Relaxed structures from a DFT study of interstitial H near the interface of GeO2 on Ge(111)

They can include metastable forms and reference structures, such as a clean host or a free molecule. Learned potentials proposed many of the starting structures, and made any amorphous part.

A periodic cell (Ge119H5O64, net moment 1 μB), relaxed in r2SCAN:
188
Lattice="12.0419 0 0 -2.007 10.4286 0 0.332 0.7601 27.855" pbc="T T T"
Ge 4.205 0.217 0.779
Ge 6.181 3.695 0.833
Ge 2.082 3.631 0.933
Ge 4.098 7.235 0.854
Ge 11.911 0.317 0.975
Ge -0.024 7.167 0.961
Ge 10.081 3.772 1.125
Ge 8.131 0.249 1.166
Ge 8.165 7.293 1.204
Ge 0.019 9.572 1.462
Ge 4.143 2.535 1.623
Ge 2.08 6.033 1.577
Ge 6.087 6.049 1.613
Ge 0.05 2.597 1.815
Ge 4.081 9.48 1.79
Ge 8.088 2.586 1.859
Ge 10.095 6.051 1.974
Ge 8.076 9.548 2.043
Ge 0.061 9.554 4.037
Ge 4.112 2.555 4.112
Ge 2.07 6.041 4.075
Ge 6.09 6.039 4.112
Ge 0.07 2.591 4.244
Ge 4.086 9.521 4.232
Ge 8.084 2.603 4.291
Ge 10.106 6.045 4.381
Ge 8.099 9.538 4.43
Ge 4.07 4.883 4.929
Ge 2.039 8.358 4.948
Ge 2.083 1.416 4.961
Ge 6.077 1.414 5.039
Ge 10.098 1.459 5.096
Ge 0.109 4.898 5.057
Ge 8.045 4.919 5.093
Ge 6.059 8.322 5.062
Ge 10.147 8.392 5.091
Ge 2.066 1.427 7.432
Ge 4.065 4.887 7.399
Ge 2.053 8.365 7.437
Ge 6.084 1.433 7.485
Ge 10.095 1.46 7.522
Ge 0.102 4.893 7.5
Ge 8.051 4.92 7.542
Ge 6.064 8.341 7.512
Ge 10.121 8.385 7.551
Ge 4.057 0.273 8.225
Ge 8.091 0.251 8.277
Ge 12.093 0.29 8.312
Ge 2.098 3.731 8.316
Ge 6.027 3.749 8.319
Ge 10.091 3.787 8.294
Ge 0.076 7.196 8.325
Ge 4.043 7.174 8.29
Ge 8.073 7.232 8.375
Ge 10.086 3.796 10.732
Ge 2.074 10.712 10.663
Ge 6.107 10.693 10.725
Ge 12.085 0.299 10.767
Ge 2.116 3.743 10.798
Ge 6.008 3.758 10.785
Ge 0.075 7.185 10.771
Ge 4.056 7.155 10.763
Ge 8.061 7.222 10.859
Ge 8.052 2.606 11.439
Ge 0.074 9.537 11.425
Ge 4.064 9.512 11.397
Ge 0.052 2.646 11.524
Ge 10.089 6.085 11.641
Ge 4.067 2.521 11.709
Ge 6.037 6.045 11.722
Ge 2.06 6.052 11.697
Ge 8.081 9.551 11.666
Ge 8.091 2.622 13.841
Ge 0.041 9.527 13.819
Ge 3.813 9.685 13.755
Ge 0.057 2.687 13.956
Ge 10.057 6.068 14.107
Ge 4.043 2.483 14.24
Ge 6.024 5.947 14.234
Ge 2.02 6.102 14.202
Ge 8.13 9.587 14.157
Ge 1.897 1.326 14.744
Ge 10.073 1.553 14.688
Ge 6.208 1.387 14.771
Ge 8.088 4.825 14.825
Ge 10.177 8.422 14.778
Ge 1.995 8.512 14.79
H 5.004 8.952 14.876
Ge 3.926 4.784 15.041
Ge -0.01 4.933 14.968
Ge 6.398 8.19 15.174
O 6.888 0.748 16.311
H 8.23 4.658 16.333
O 1.271 1.096 16.415
O 9.92 2.149 16.369
O 10.657 8.591 16.514
O 2.094 9.035 16.518
O 3.739 4.356 16.764
O 6.769 8.097 16.922
O 4.127 7.301 17.268
Ge -1.256 10.123 17.341
Ge 0.256 5.252 17.422
O 1.459 6.536 17.4
Ge 2.521 7.85 17.742
O 6.214 5.479 17.782
Ge 10.201 1.478 17.943
O 9.166 10.456 17.929
Ge 7.021 1.19 17.985
Ge 5.718 7.144 17.953
O 6.322 2.78 18.112
Ge 2.952 3.87 18.224
O 1.213 3.982 18.21
O 10.973 5.851 18.411
O 3.292 2.18 18.518
O 8.638 1.123 18.636
O -0.059 9.982 18.608
O 11.058 2.728 18.812
O 4.128 10.391 18.826
Ge 6.848 4.26 18.853
O 8.588 4.329 18.887
O 8.591 7.122 19.344
Ge 9.58 5.674 19.432
O 2.475 8.311 19.419
Ge 2.528 0.949 19.506
O 3.605 4.871 19.519
O 5.831 7.655 19.611
Ge 3.135 9.784 20.108
O 1.171 1.483 20.447
Ge 11.825 2.526 20.378
Ge 7.401 7.874 20.383
O 7.716 9.58 20.376
O 6.225 4.308 20.489
O 1.813 10.836 20.546
Ge 4.551 4.575 20.952
O 0.344 4.022 21.053
O 9.973 5.459 21.106
O 10.493 1.859 21.3
O 4.085 9.521 21.532
O 0.437 6.731 21.682
Ge 7.942 10.684 21.702
O 3.922 3.222 21.866
Ge -0.535 5.266 21.931
O 4.567 5.996 21.953
O 7.296 7.096 21.95
O 0.249 9.528 22.575
O 9.277 9.977 22.59
O 6.441 10.783 22.576
Ge 5.903 6.622 22.896
Ge 0.812 7.901 22.908
Ge 3.901 9 23.19
O 2.508 7.947 23.28
O 2.046 1.816 23.414
H 11.266 4.913 23.375
H 8.598 0.676 23.478
Ge 3.359 2.967 23.494
O 5.253 8.022 23.707
Ge 0.036 10.585 23.96
O 6.37 5.38 24.071
O 2.753 4.463 24.178
O -0.124 7.456 24.324
Ge 9.163 9.794 24.303
O 3.969 10.333 24.328
O 8.69 8.147 24.536
O 4.619 2.393 24.578
O 7.981 10.918 24.931
O -1.338 10.233 24.955
O 1.295 10.305 25.145
Ge 4.79 0.777 25.267
O 9.927 3.126 25.739
Ge 2.906 5.065 25.809
Ge 6.159 5.463 25.813
Ge 0.403 6.772 25.823
O -0.157 5.118 25.907
O 9.207 5.796 25.855
O 2.137 6.629 25.936
Ge 8.46 7.35 26.052
O 4.503 5.505 26.315
O 6.763 7.026 26.332
Ge 10.103 1.498 26.352
Ge 10.316 4.627 26.566
O 5.189 0.917 26.947
O 6.842 4.263 26.904
O 2.326 3.963 27.031
O -0.175 7.801 27.089
O 8.692 1 27.248
O 11.651 1.354 27.155
H 4.418 8.156 27.193
O 8.916 8.42 27.337

A periodic cell (Ge119H5O64, charge -1), relaxed in r2SCAN:
188
Lattice="12.0419 0 0 -2.007 10.4286 0 0.332 0.7601 27.855" pbc="T T T"
Ge 4.234 0.218 0.801
Ge 6.211 3.679 0.791
Ge 4.129 7.218 0.851
Ge 11.954 0.295 0.983
Ge 2.12 3.615 0.953
Ge 0.005 7.146 0.957
Ge 10.128 3.746 1.122
Ge 8.169 0.229 1.159
Ge 8.197 7.271 1.192
Ge 0.056 9.548 1.47
Ge 4.183 2.527 1.645
Ge 2.111 6.017 1.585
Ge 6.118 6.025 1.602
Ge 0.092 2.569 1.839
Ge 8.117 2.57 1.84
Ge 4.114 9.464 1.788
Ge 10.126 6.027 1.97
Ge 8.113 9.525 2.04
Ge 0.098 9.518 4.043
Ge 4.15 2.53 4.133
Ge 2.103 6.014 4.085
Ge 6.125 6.007 4.107
Ge 4.122 9.493 4.231
Ge 0.11 2.552 4.274
Ge 8.115 2.575 4.281
Ge 10.139 6.014 4.379
Ge 8.136 9.508 4.427
Ge 4.105 4.859 4.942
Ge 2.129 1.369 4.988
Ge 2.075 8.33 4.96
Ge 6.114 1.382 5.051
Ge 10.123 1.426 5.111
Ge 0.142 4.868 5.068
Ge 8.077 4.886 5.096
Ge 6.098 8.293 5.057
Ge 10.18 8.359 5.096
Ge 4.101 4.852 7.413
Ge 2.092 8.325 7.45
Ge 2.12 1.361 7.465
Ge 6.119 1.39 7.5
Ge 10.114 1.417 7.545
Ge 0.134 4.854 7.511
Ge 8.083 4.883 7.547
Ge 6.103 8.308 7.506
Ge 10.154 8.344 7.555
Ge 12.121 0.247 8.322
Ge 2.133 3.673 8.305
Ge 6.06 3.707 8.328
Ge 10.12 3.749 8.308
Ge 4.089 7.146 8.292
Ge 0.109 7.159 8.337
Ge 2.114 10.641 8.291
Ge 6.101 10.631 8.319
Ge 8.105 7.195 8.382
Ge 10.112 3.76 10.746
Ge 2.151 10.631 10.743
Ge 2.148 3.671 10.771
Ge 6.047 3.701 10.789
Ge 0.107 7.143 10.781
Ge 4.109 7.148 10.754
Ge 6.087 10.621 10.775
Ge 10.103 10.679 10.773
Ge 8.085 7.189 10.865
Ge 0.103 9.501 11.437
Ge 0.078 2.601 11.527
Ge 8.086 2.552 11.454
Ge 2.125 5.984 11.604
Ge 4.095 9.428 11.644
Ge 4.097 2.468 11.714
Ge 6.058 5.99 11.707
Ge 10.112 6.055 11.655
Ge 8.092 9.524 11.676
Ge 0.024 9.504 13.823
Ge 8.07 2.581 13.856
Ge 0.068 2.661 13.961
Ge 2.14 5.998 14.057
Ge 10.104 6.062 14.127
Ge 3.883 9.292 14.107
Ge 4.121 2.37 14.246
Ge 6.061 5.944 14.219
Ge 8.026 9.527 14.17
Ge 6.254 1.179 14.723
Ge 1.917 1.308 14.726
Ge 10.072 1.524 14.675
Ge 8.118 4.808 14.816
Ge 10.113 8.435 14.787
Ge 0.091 4.95 14.883
Ge 6.006 8.306 14.904
Ge 3.999 4.684 14.971
Ge 1.647 8.221 15.075
H 0.477 7.397 15.79
O 6.946 0.762 16.335
H 8.243 4.631 16.324
O 1.272 1.099 16.398
O 9.948 2.167 16.351
O 10.49 8.653 16.544
O 3.738 4.37 16.718
O 6.296 8.285 16.693
O 2.121 9.019 16.676
Ge 0.259 5.4 17.319
Ge -1.298 10.171 17.355
O 3.872 7.077 17.475
O 6.252 5.62 17.703
O 10.663 5.684 17.917
Ge 5.553 7.222 17.858
Ge 7.017 1.29 17.976
Ge 10.184 1.569 17.956
O 6.297 2.882 17.993
O 1.153 4.011 18.013
Ge 2.389 7.88 17.979
O 9.176 10.568 18.035
Ge 2.883 3.897 18.147
O 1.151 6.681 18.125
O 3.229 2.211 18.46
O -0.086 10.011 18.617
O 8.621 1.238 18.66
Ge 6.771 4.354 18.783
O 10.998 2.826 18.857
O 4.106 10.564 18.892
O 8.493 4.373 18.985
Ge 9.541 5.757 19.23
O 8.55 7.213 19.17
Ge 2.493 1.001 19.486
O 3.457 4.871 19.506
O 5.797 7.777 19.497
O 2.536 8.438 19.624
Ge 3.139 9.966 20.188
Ge 7.374 7.907 20.262
O 1.138 1.527 20.436
Ge 11.79 2.563 20.39
O 6.105 4.349 20.402
O 7.694 9.61 20.375
O 1.776 10.983 20.57
Ge 4.451 4.614 20.903
O 10.129 5.749 20.859
O 0.34 4.051 21.062
O 10.495 1.873 21.348
O 4.076 9.791 21.637
O 0.622 6.74 21.686
Ge 7.961 10.684 21.71
Ge -0.509 5.383 21.822
O 7.281 7.044 21.797
O 3.886 3.26 21.857
O 4.521 6.03 21.921
O 0.346 9.536 22.577
O 9.313 9.961 22.57
O 6.493 10.779 22.642
Ge 5.911 6.627 22.806
Ge 0.941 7.918 22.912
H 11.104 5.081 23.235
Ge 3.996 9.081 23.223
O 2.623 8 23.332
O 2.066 1.816 23.44
H 8.693 0.649 23.543
Ge 3.372 2.974 23.486
O 5.363 8.07 23.621
O 6.376 5.4 24.009
Ge 0.099 10.581 23.962
O 2.765 4.457 24.198
O -0.03 7.471 24.309
Ge 9.226 9.765 24.281
O 4.669 2.393 24.528
O 8.772 8.11 24.516
O 4.075 10.322 24.465
O -1.278 10.199 24.942
O 8.045 10.874 24.942
O 1.356 10.323 25.155
Ge 4.843 0.808 25.286
O 9.98 3.096 25.739
Ge 2.937 5.058 25.823
Ge 6.186 5.466 25.758
Ge 0.442 6.766 25.813
O -0.124 5.111 25.868
O 9.234 5.762 25.869
O 2.17 6.621 25.974
Ge 8.503 7.329 26.034
O 4.54 5.513 26.291
O 6.8 7.021 26.287
Ge 10.16 1.468 26.354
Ge 10.37 4.602 26.558
O 6.859 4.258 26.857
O 5.202 1.017 26.967
O 2.371 3.952 27.048
O -0.16 7.773 27.087
O 8.744 0.971 27.242
O 11.709 1.336 27.158
H 4.441 8.141 27.19
O 8.945 8.4 27.324

A periodic cell (Ge119H5O64, charge -1), relaxed in r2SCAN:
188
Lattice="12.0419 0 0 -2.007 10.4286 0 0.332 0.7601 27.855" pbc="T T T"
Ge 4.202 0.226 0.85
Ge 6.193 3.679 0.757
Ge 4.104 7.207 0.849
Ge 11.922 0.291 0.966
Ge 2.115 3.596 0.954
Ge -0.016 7.125 0.953
Ge 10.09 3.742 1.119
Ge 8.132 0.216 1.155
Ge 8.181 7.271 1.159
Ge 0.023 9.534 1.454
Ge 2.091 6 1.582
Ge 6.104 6.02 1.582
Ge 4.173 2.53 1.675
Ge 0.067 2.566 1.814
Ge 8.083 2.559 1.827
Ge 4.085 9.447 1.797
Ge 10.096 6.023 1.966
Ge 8.084 9.518 2.024
Ge 0.07 9.499 4.026
Ge 2.078 5.995 4.083
Ge 6.105 5.993 4.093
Ge 0.09 2.538 4.249
Ge 4.136 2.524 4.15
Ge 4.099 9.473 4.235
Ge 8.089 2.558 4.269
Ge 10.11 6 4.374
Ge 8.111 9.493 4.411
Ge 4.084 4.851 4.943
Ge 2.106 1.351 4.968
Ge 2.048 8.312 4.952
Ge 6.095 1.363 5.052
Ge 10.104 1.413 5.087
Ge 0.11 4.847 5.06
Ge 8.052 4.866 5.089
Ge 6.078 8.275 5.051
Ge 10.154 8.347 5.087
Ge 2.095 1.335 7.442
Ge 4.074 4.835 7.41
Ge 2.064 8.301 7.441
Ge 6.1 1.364 7.497
Ge 10.1 1.393 7.521
Ge 0.098 4.822 7.504
Ge 8.058 4.856 7.541
Ge 6.082 8.284 7.499
Ge 10.127 8.327 7.546
Ge 12.103 0.23 8.322
Ge 2.103 3.642 8.284
Ge 6.032 3.683 8.317
Ge 10.086 3.711 8.318
Ge 0.077 7.131 8.315
Ge 4.065 7.128 8.285
Ge 2.087 10.62 8.278
Ge 6.094 10.612 8.299
Ge 8.083 7.168 8.368
Ge 2.112 3.635 10.746
Ge 4.075 7.113 10.747
Ge 2.108 10.603 10.728
Ge 6.005 3.674 10.774
Ge 10.068 3.707 10.767
Ge 0.081 7.115 10.751
Ge 8.066 7.156 10.847
Ge 6.091 10.598 10.753
Ge 10.093 10.653 10.781
Ge 8.017 2.511 11.479
Ge 0.076 9.457 11.451
Ge 0.053 2.578 11.556
Ge 2.083 5.94 11.57
Ge 10.092 6.013 11.628
Ge 4.091 9.42 11.566
Ge 4.059 2.439 11.698
Ge 6.035 5.963 11.687
Ge 8.091 9.482 11.665
Ge 0.209 9.338 13.837
Ge 8.005 2.514 13.899
Ge 0.088 2.64 14.011
Ge 2.109 6.068 14.006
Ge 4.007 9.298 14.011
Ge 10.079 5.997 14.093
Ge 4.054 2.352 14.23
Ge 6.033 5.889 14.196
Ge 8.108 9.49 14.161
Ge 10.055 1.494 14.609
Ge 1.909 1.17 14.693
Ge 10.216 8.357 14.743
Ge 6.147 1.152 14.836
Ge 8.091 4.763 14.824
Ge 3.934 4.686 14.943
Ge 0.108 4.994 14.896
Ge 6.075 8.257 14.867
Ge 2.041 8.261 15.095
O 9.732 2.11 16.269
H 8.206 4.653 16.34
O 1.345 0.966 16.393
O -1.333 8.497 16.493
O 6.348 0.632 16.591
O 3.754 4.478 16.721
O 6.249 8.3 16.663
H 2.824 10.085 17.232
Ge 0.29 5.599 17.347
Ge -1.368 10.056 17.28
O 8.943 10.292 17.495
O 3.806 7.288 17.562
Ge 10.111 1.364 17.784
O 6.192 5.705 17.84
O 2.085 9.721 17.754
O 6.495 3.008 17.899
O 10.673 5.688 17.942
Ge 5.52 7.321 17.904
O 1.192 4.231 18.038
Ge 6.92 1.327 18.099
Ge 2.901 3.932 18.13
O 1.003 7.035 18.119
Ge 2.394 8.05 18.278
O 3.151 2.212 18.36
O 8.584 1.092 18.566
O 11.172 2.469 18.602
Ge 6.839 4.43 18.843
O -0.533 10.115 18.811
O 8.476 7.332 19.009
O 8.549 4.521 19.149
Ge 9.555 5.962 19.235
O 6.175 0.532 19.434
Ge 2.363 1.065 19.446
O 3.508 4.851 19.51
O 5.804 8.02 19.482
O 2.75 8.384 19.977
Ge 11.73 2.625 20.241
Ge 7.406 8.037 20.203
O 7.885 9.699 20.343
O 6.13 4.247 20.431
Ge 3.036 10.067 20.39
O 1.232 1.886 20.496
O -0.04 4.286 20.631
O 1.559 10.956 20.563
O 10.141 6.293 20.838
Ge 4.486 4.576 20.918
O 10.458 1.98 21.254
Ge -0.607 5.517 21.725
O 0.728 6.678 21.744
O 7.302 7.091 21.693
Ge 8.015 10.783 21.695
O 3.904 3.236 21.866
O 4.571 6.028 21.883
O 3.729 10.088 21.991
O 9.383 10.137 22.589
O 6.516 10.801 22.573
Ge 5.957 6.663 22.741
O 0.43 9.466 22.661
Ge 1.014 7.845 22.989
H 11 5.032 23.085
Ge 3.971 9.07 23.368
O 2.116 1.763 23.481
Ge 3.43 2.91 23.499
O 2.681 7.885 23.479
O 5.431 8.129 23.523
H 6.672 11.032 23.502
O 6.439 5.454 23.96
Ge 0.151 10.535 24.02
O 2.824 4.395 24.21
O -0.026 7.366 24.326
Ge 9.252 9.814 24.28
O 4.762 2.308 24.48
O 8.78 8.155 24.466
O 4.127 10.171 24.736
O 8.035 10.884 24.934
O -1.249 10.167 24.979
O 1.389 10.303 25.237
Ge 4.883 0.784 25.364
O 9.889 3.094 25.745
Ge 6.221 5.499 25.711
Ge 2.978 5.022 25.825
O 9.279 5.803 25.807
Ge 0.431 6.676 25.842
O -0.126 5.02 25.914
O 2.157 6.549 26.025
Ge 8.53 7.362 25.987
O 4.572 5.562 26.228
O 6.83 7.051 26.25
Ge 10.107 1.469 26.353
Ge 10.322 4.592 26.557
O 6.877 4.288 26.822
O 5.167 1.153 27.028
O 11.662 1.356 27.148
O 2.463 3.899 27.055
O -0.184 7.708 27.089
O 8.7 0.938 27.236
H 4.41 8.14 27.189
O 8.958 8.415 27.299

A periodic cell (Ge119H5O64, net moment 1 μB), relaxed in r2SCAN:
188
Lattice="12.0419 0 0 -2.007 10.4286 0 0.332 0.7601 27.855" pbc="T T T"
Ge 4.205 0.222 0.834
Ge 6.197 3.679 0.801
Ge 2.107 3.611 0.945
Ge 4.111 7.216 0.852
Ge 11.928 0.294 0.971
Ge -0.009 7.141 0.963
Ge 10.102 3.748 1.12
Ge 8.143 0.228 1.156
Ge 8.185 7.274 1.18
Ge 0.028 9.545 1.467
Ge 2.096 6.012 1.583
Ge 6.106 6.028 1.594
Ge 4.165 2.531 1.657
Ge 0.072 2.57 1.817
Ge 8.099 2.566 1.842
Ge 4.094 9.46 1.791
Ge 10.107 6.027 1.968
Ge 8.089 9.525 2.03
Ge 0.077 9.511 4.034
Ge 4.135 2.529 4.136
Ge 2.087 6.006 4.082
Ge 6.109 6.004 4.098
Ge 4.105 9.485 4.232
Ge 0.097 2.548 4.252
Ge 8.099 2.568 4.279
Ge 10.119 6.008 4.375
Ge 8.116 9.503 4.417
Ge 4.091 4.856 4.936
Ge 2.056 8.323 4.949
Ge 2.112 1.362 4.97
Ge 6.098 1.375 5.045
Ge 10.114 1.423 5.089
Ge 0.121 4.859 5.057
Ge 8.059 4.88 5.088
Ge 6.081 8.286 5.051
Ge 10.159 8.354 5.084
Ge 2.103 1.348 7.442
Ge 4.086 4.842 7.402
Ge 2.072 8.313 7.438
Ge 6.104 1.379 7.492
Ge 10.111 1.41 7.518
Ge 0.111 4.839 7.5
Ge 8.065 4.871 7.538
Ge 6.087 8.296 7.498
Ge 10.132 8.337 7.541
Ge 12.11 0.239 8.311
Ge 2.115 3.658 8.277
Ge 6.044 3.696 8.318
Ge 10.098 3.732 8.303
Ge 0.085 7.148 8.312
Ge 4.069 7.133 8.278
Ge 2.094 10.631 8.274
Ge 6.102 10.629 8.28
Ge 8.089 7.182 8.367
Ge 2.127 3.648 10.737
Ge 10.084 3.736 10.746
Ge 4.084 7.114 10.742
Ge 2.117 10.623 10.726
Ge 6.111 10.625 10.728
Ge 6.025 3.687 10.779
Ge 0.079 7.131 10.752
Ge 8.07 7.173 10.848
Ge 10.096 10.671 10.766
Ge 0.082 9.476 11.441
Ge 8.051 2.532 11.466
Ge 0.062 2.594 11.521
Ge 4.112 9.43 11.517
Ge 2.081 5.958 11.568
Ge 10.094 6.033 11.632
Ge 4.073 2.457 11.695
Ge 6.044 5.976 11.693
Ge 8.095 9.505 11.654
Ge 0.121 9.414 13.84
Ge 8.072 2.549 13.879
Ge 0.094 2.634 13.962
Ge 2.075 5.979 14.02
Ge 4.13 9.377 13.959
Ge 10.079 6.015 14.098
Ge 8.108 9.515 14.148
Ge 4.075 2.374 14.226
Ge 6.039 5.905 14.205
Ge 1.919 1.232 14.736
Ge 10.092 1.506 14.659
Ge 2.086 8.306 14.728
Ge 6.205 1.228 14.78
Ge 8.098 4.782 14.83
Ge 10.181 8.373 14.779
Ge 0.059 4.931 14.916
Ge 6.117 8.26 14.905
Ge 3.949 4.695 14.967
O 9.889 2.15 16.323
H 8.225 4.634 16.342
O 1.23 1.044 16.39
O 6.556 0.675 16.481
O 10.578 8.569 16.529
O 3.633 4.421 16.705
O 6.296 8.294 16.701
H 3.087 10.012 17.001
O 2.228 9.56 17.114
Ge 0.255 5.533 17.33
Ge -1.337 10.105 17.342
O 3.842 7.213 17.444
O 1.038 7.111 17.523
O 6.179 5.621 17.713
Ge 10.18 1.525 17.91
Ge 5.534 7.243 17.872
O 9.07 10.455 17.88
Ge 2.404 8.04 18.012
Ge 6.96 1.298 18.069
O 6.27 2.901 18.06
O 10.733 5.837 18.056
Ge 2.892 3.967 18.198
O 1.204 4.383 18.271
O 3.064 2.245 18.418
O 8.607 1.26 18.617
O -0.208 10.01 18.676
O 11.114 2.736 18.755
Ge 6.784 4.392 18.802
O 8.52 4.423 18.883
O 4.184 10.559 19.089
O 8.499 7.244 19.185
Ge 9.517 5.813 19.279
Ge 2.411 1.016 19.488
O 3.636 4.887 19.495
O 5.761 7.789 19.512
O 2.52 8.379 19.725
Ge 7.335 7.952 20.284
Ge 3.08 9.949 20.279
Ge 11.748 2.571 20.382
O 7.645 9.657 20.359
O 3.737 0.586 20.524
O 1.11 1.557 20.501
O 6.214 4.401 20.457
O 10.018 5.747 20.932
Ge 4.546 4.622 20.951
O 0.243 4.072 21.058
O 10.393 1.91 21.266
O 0.535 6.739 21.701
Ge 7.898 10.726 21.706
O 7.273 7.121 21.831
O 3.945 9.827 21.767
O 3.943 3.261 21.86
Ge -0.593 5.381 21.867
O 4.555 6.045 21.95
O 0.367 9.528 22.593
O 9.268 10.024 22.551
O 6.435 10.811 22.639
Ge 5.928 6.655 22.852
Ge 0.905 7.893 22.941
H 11.05 5.059 23.283
Ge 3.935 9.039 23.317
O 2.094 1.819 23.414
O 2.589 7.92 23.37
Ge 3.406 2.968 23.489
H 8.641 0.644 23.552
O 5.342 8.073 23.675
O 6.411 5.414 24.025
Ge 0.096 10.592 23.963
O 2.797 4.452 24.192
O -0.071 7.452 24.332
Ge 9.196 9.794 24.262
O 4.699 2.369 24.52
O 8.752 8.136 24.499
O 4.043 10.252 24.577
O -1.304 10.226 24.913
O 8.01 10.89 24.932
O 1.324 10.338 25.185
Ge 4.821 0.806 25.329
O 9.946 3.103 25.737
Ge 2.948 5.057 25.82
Ge 6.199 5.476 25.774
O 9.247 5.787 25.839
Ge 0.429 6.745 25.831
O -0.128 5.089 25.894
O 2.159 6.607 25.977
Ge 8.509 7.349 26.021
Ge 10.127 1.475 26.35
O 4.546 5.534 26.283
O 6.811 7.032 26.299
Ge 10.344 4.606 26.557
O 6.864 4.264 26.87
O 5.163 1.064 27.002
O 2.394 3.941 27.041
O 11.678 1.334 27.148
O -0.167 7.765 27.095
O 8.713 0.974 27.24
H 4.422 8.143 27.192
O 8.953 8.41 27.319

A periodic cell (Ge119H5O64, net moment 1 μB), relaxed in r2SCAN:
188
Lattice="12.0419 0 0 -2.007 10.4286 0 0.332 0.7601 27.855" pbc="T T T"
Ge 4.234 0.201 0.798
Ge 6.218 3.673 0.816
Ge 4.135 7.212 0.85
Ge 2.125 3.603 0.926
Ge 11.947 0.29 0.97
Ge 0.017 7.142 0.973
Ge 10.117 3.744 1.133
Ge 8.162 0.222 1.166
Ge 8.207 7.272 1.184
Ge 0.058 9.547 1.467
Ge 4.184 2.515 1.632
Ge 2.123 6.004 1.577
Ge 6.129 6.026 1.601
Ge 0.095 2.567 1.815
Ge 4.113 9.454 1.792
Ge 8.12 2.558 1.857
Ge 10.131 6.028 1.972
Ge 8.113 9.522 2.036
Ge 0.092 9.537 4.032
Ge 4.146 2.539 4.117
Ge 2.102 6.017 4.073
Ge 6.125 6.02 4.102
Ge 0.115 2.566 4.25
Ge 4.119 9.496 4.23
Ge 8.116 2.576 4.289
Ge 10.135 6.025 4.377
Ge 8.138 9.515 4.424
Ge 4.107 4.867 4.923
Ge 2.071 8.335 4.938
Ge 2.13 1.387 4.976
Ge 6.109 1.388 5.035
Ge 10.139 1.435 5.089
Ge 0.139 4.877 5.053
Ge 8.078 4.892 5.082
Ge 6.099 8.303 5.052
Ge 10.187 8.368 5.087
Ge 4.095 4.866 7.393
Ge 2.084 8.337 7.428
Ge 2.113 1.397 7.456
Ge 6.118 1.405 7.481
Ge 10.136 1.436 7.519
Ge 0.124 4.873 7.499
Ge 8.082 4.899 7.529
Ge 6.099 8.319 7.501
Ge 10.154 8.362 7.546
Ge 4.111 0.23 8.254
Ge 8.129 0.23 8.266
Ge 0.092 0.262 8.321
Ge 2.125 3.714 8.306
Ge 6.06 3.725 8.302
Ge 10.114 3.76 8.298
Ge 0.109 7.176 8.329
Ge 4.077 7.153 8.275
Ge 8.108 7.209 8.361
Ge 10.092 3.776 10.742
Ge 4.088 7.135 10.744
Ge 2.118 10.665 10.701
Ge 6.141 10.667 10.713
Ge 2.121 3.738 10.784
Ge 6.029 3.73 10.764
Ge 0.104 7.162 10.778
Ge 8.078 7.209 10.839
Ge 10.118 10.707 10.779
Ge 4.131 9.471 11.436
Ge 0.068 2.631 11.523
Ge 8.057 2.571 11.453
Ge 0.109 9.508 11.46
Ge 10.106 6.073 11.624
Ge 8.117 9.534 11.649
Ge 4.074 2.505 11.652
Ge 2.1 6.041 11.7
Ge 6.061 6.009 11.693
Ge 8.085 2.619 13.872
Ge 4.202 9.445 13.856
Ge 0.119 9.503 13.867
Ge 0.058 2.691 13.954
Ge 10.061 6.069 14.08
Ge 8.127 9.551 14.138
Ge 4.004 2.476 14.155
Ge 6.014 5.944 14.204
Ge 2.049 6.102 14.205
Ge 6.139 1.323 14.59
Ge 1.882 1.314 14.746
Ge 10.078 1.531 14.668
Ge 8.089 4.846 14.832
Ge 10.199 8.413 14.786
Ge 2.161 8.529 14.793
Ge -0.002 4.954 14.942
Ge 6.14 8.298 14.895
Ge 3.945 4.75 15.042
H 8.255 4.678 16.337
O 1.239 1.103 16.424
O 9.844 2.129 16.352
O 6.405 0.665 16.463
O 10.604 8.599 16.54
O 2.446 9.161 16.534
H 3.73 10.358 16.599
O 3.745 4.198 16.741
O 6.209 8.366 16.71
O 1.118 6.92 17.291
Ge 0.198 5.407 17.372
Ge -1.297 10.133 17.351
O 3.886 6.98 17.459
O 6.288 5.626 17.671
Ge 2.435 7.904 17.79
Ge 10.176 1.494 17.922
Ge 5.566 7.21 17.855
O 9.121 10.462 17.939
O 6.365 2.899 17.965
Ge 6.943 1.277 18.1
Ge 2.917 3.911 18.231
O 1.213 4.248 18.237
O 10.905 5.92 18.385
O 8.587 1.109 18.576
O 3.157 2.215 18.58
O -0.097 10.002 18.622
O 11.041 2.737 18.79
Ge 6.838 4.384 18.766
O 8.572 4.395 18.874
O 4.03 10.55 18.982
O 8.525 7.196 19.281
Ge 9.534 5.765 19.415
O 3.607 4.883 19.521
O 5.77 7.754 19.497
O 2.406 8.391 19.459
Ge 2.42 0.971 19.563
Ge 3.027 9.842 20.213
Ge 7.321 7.93 20.317
Ge 11.716 2.534 20.401
O 6.216 4.342 20.398
O 7.624 9.636 20.373
O 1.036 1.456 20.487
O 1.703 10.889 20.623
Ge 4.559 4.585 20.94
O 0.245 4.026 21.064
O 9.927 5.573 21.091
O 10.351 1.885 21.279
O 4.015 9.555 21.595
O 0.441 6.712 21.706
Ge 7.871 10.697 21.73
O 3.984 3.218 21.86
Ge -0.604 5.298 21.936
O 4.574 6.004 21.939
O 7.249 7.121 21.868
O 0.264 9.496 22.591
O 9.246 10.011 22.566
O 6.39 10.766 22.637
Ge 5.913 6.623 22.883
Ge 0.819 7.871 22.944
Ge 3.895 8.981 23.245
O 2.517 7.909 23.311
O 2.097 1.804 23.373
H 11.156 4.94 23.37
Ge 3.404 2.959 23.485
H 6.563 11.034 23.553
O 5.27 8.014 23.71
O 6.416 5.379 24.035
Ge 0.066 10.586 23.953
O 2.791 4.449 24.165
Ge 9.179 9.789 24.283
O -0.117 7.426 24.352
O 3.991 10.297 24.39
O 8.745 8.129 24.504
O 4.665 2.378 24.56
O -1.326 10.252 24.924
O 7.989 10.887 24.935
O 1.312 10.313 25.15
Ge 4.811 0.778 25.292
O 9.958 3.1 25.732
Ge 2.949 5.049 25.8
Ge 6.207 5.452 25.787
O 9.266 5.779 25.834
Ge 0.431 6.734 25.845
O -0.115 5.076 25.918
O 2.166 6.605 25.934
Ge 8.517 7.333 26.027
O 4.548 5.519 26.268
O 6.817 7.014 26.293
Ge 10.128 1.474 26.355
Ge 10.349 4.596 26.571
O 6.878 4.248 26.878
O 5.217 0.939 26.959
O 2.397 3.932 27.017
O 11.681 1.328 27.148
O -0.141 7.773 27.1
O 8.715 0.98 27.246
H 4.454 8.136 27.188
O 8.961 8.404 27.315
